HSE06 predicts that a defect pair of an oxygen self-interstitial and a tantalum atom occupying a zirconium lattice site (O(i)–Ta(Zr)) in monoclinic zirconium(IV) oxide in #14 (minimum-energy configuration at every charge state) (remark: not checked against measurements) has a minimum principal component of the elastic dipole tensor, charge state -1, Fermi level at the valence band maximum (positive for expansion) of -8.8 eV, an intermediate principal double-force moment of the defect (elastic dipole, positive = expansive), charge -1, Fermi level at the top of the valence band of -4.2 eV and a highest principal component of the elastic dipole tensor, P_max (charge state -1, Fermi level at the valence band maximum, positive for expansion of the host) of 1.8 eV.
r²SCAN predicts that a defect pair of a silicon atom occupying an yttrium lattice site and a fluorine atom occupying an oxygen lattice site (Si(Y)–F(O)) in cubic yttrium sesquioxide (-2 charge state, on the yttrium site with 6 oxygen neighbors between 2.25 and 2.33 Å) has a mean Bader charge on 3 Y atoms at 2.7 Å from the defect centre of 2.19 e, an atoms-in-molecules (AIM) charge of one oxygen atom 2.7 Å from the defect's center of -1.58 e, an atoms-in-molecules (AIM) charge of one oxygen atom 2.9 Å from the defect's center of -1.59 e, a mean Bader charge on 2 O atoms at 3.0 Å from the defect centre of -1.44 e, an atoms-in-molecules (AIM) charge of one oxygen atom 3.3 Å from the defect's center of -1.47 e and an atoms-in-molecules (AIM) charge of one oxygen atom 3.4 Å from the defect's center of -1.47 e.
r²SCAN gives a defect pair of interstitial hydrogen and a chlorine atom occupying a selenium lattice site (H(i)–Cl(Se)) in 2H-tungsten(IV) selenide in #194 (2H phase, experimental lattice parameters, -1 charge state, Cs symmetry) a mean H–W distance (defect H to 2 W neighbours) of 1.815 Å and a net integrated spin magnetization of 1 Bohr magnetons.
LAK with a full core hole on r2SCAN geometries predicts that a random O atom in amorphous In-Ga-Zn oxide (In:Ga:Zn = 3:1:2) (defect-free) (remark: such values missed their lab check; a learned potential made the glass) has an O K-edge XANES onset at 0.25 Mb (mean of the 5 sites with 2 In and 1 Zn nearest neighbours, broadened by 1 eV, energy scale aligned to the measured ZnO peak) of 531.21 eV, an O K-edge XANES onset at 0.25 Mb (mean of the 4 sites with 2 In and 2 Zn nearest neighbours, broadened by 1 eV, energy scale aligned to the measured ZnO peak) of 531.55 eV, a mean O K-edge NEXAFS onset of the 5 sites having 3 In as bonded neighbours (threshold of 0.25 Mb, spectra broadened by 1 eV and calibrated to the experimental peak of ZnO) of 531.29 eV, an O K-edge XANES onset at 0.25 Mb (mean of the 3 sites with 3 In and 1 Ga nearest neighbours, broadened by 1 eV, energy scale aligned to the measured ZnO peak) of 531.59 eV, an O K-edge XANES onset at 0.25 Mb (mean of the 11 sites with 3 In and 1 Zn nearest neighbours, broadened by 1 eV, energy scale aligned to the measured ZnO peak) of 531.70 eV and a mean O K-edge NEXAFS onset of the 7 sites having 1 In, 1 Ga and 1 Zn as bonded neighbours (threshold of 0.25 Mb, spectra broadened by 1 eV and calibrated to the experimental peak of ZnO) of 531.91 eV.
HSE06 ΔSCF on r2SCAN geometries gives an O atom (neighbours In at 2.08 Å (which has 4 O), In at 2.10 Å (4 O), In at 2.17 Å (5 O); 2.58 Å from the defect) at an O vacancy holding one H (charge +1; as H on metal; the missing O was bonded to 2 In and 1 Ga; nearest metals Ga at 1.7 Å, In at 2.2 Å, In at 2.3 Å, Ga at 3.0 Å and Zn at 3.1 Å) in a-InGaZnO4 (low density, 4.75 g/cc) (remark: not checked against measurements; a learned potential made the glass; without the cell's charged background, about 0.2 eV higher per unit of positive charge) an O 1s chemical shift in binding energy, referenced to the average of all O sites in the defect-free film of -0.08 eV.
PBE0-D3(BJ)//ωB97X-D3(BJ) predicts that the gas-phase dissociation BPhCl2 → BPhCl + Cl (remark: not checked against measurements) has an energy required to break the bond at T = 0 K of 5.17 eV.
DD-RSH-CAM predicts that interstitial Ar in FeSi-type RuSi in P213 (remark: a lower state may be missing; the carriers may be the host's own; a further charge may be stable; this method missed its lab check) has a minimum stable charge q_min of 0.00 e.
harmonic transition-state theory on optB88-vdW//rev-vdW-DF2 predicts that the reaction IrO(Cp)* → Ir(Cp)* + O* on Ir(211) (remark: the same calculation in rev-vdW-DF2 missed its lab check on barriers; an adsorbate's ring lies on the surface, and has nearly left its metal) has a log10(kf/s⁻¹) at 200 °C of 9.3, a log10(kf/s⁻¹) at 300 °C of 9.9 and a log10(kf/s⁻¹) at 400 °C of 10.3.